Q: What does DFT (r2SCAN) give for Ti4PdAu (P4/mmm)?
A: The average QTAIM atomic volume of Ti is 13.0 Å³, the average QTAIM atomic volume of Pd is 21.6 Å³ and the average QTAIM atomic volume of Au is 23.5 Å³.